formula & case & functional & remark & log10 of the reaction probability per collision from the gas (300 °C, if the layer doesn't block it) \\
\hline
reaction Ru(chd)(CO)3* → Ru(chd)(CO)2* + CO* on Ru(10-15) precovered with 5.9 O per nm² & 1.69 nm² cell, chd: 1,3-cyclohexadiene & harmonic transition-state theory on rev-vdW-DF2 & this method missed its lab check on clean surfaces' barriers; the layer rearranges into a higher form than its reference, and a lower one may exist; the search may have missed a lower arrangement of the layer; may be too fast, as any rise to the separated fragments isn't counted & 0.0 \\